Computed values

Task: estimate the SevenNet-0 (machine-learned potential) result for LaYBi (space group No. 69).
Answer: volume 31.2 Å^3/atom